DFT results

B3LYP-D4/C-PCM with 12 explicit outer waters predicts that the uncharged aqueous species [MoO(C₂H₆O₇P₂)(OH)(H₂O)₂] (octahedral, doublet, ligand bound by 2 phosphoryl O, protonated at alcohol O and phosphoryl O ×2; ligand, in any protonation state: 1-hydroxyethane-1,1-diphosphonate) has a mean Mo–O_phosphoryl distance of 2.175 Å, a mean distance from molybdenum to its oxo oxygen atoms of 1.674 Å, a mean bond length ⟨Mo–OH⟩ of 1.958 Å, a mean Mo–O(water) bond distance of 2.074 Å, a hydrogen-bond number N_HB (donor: solute, acceptor: outer waters) of 4 and a n_HB accepted from outer-shell waters of 5.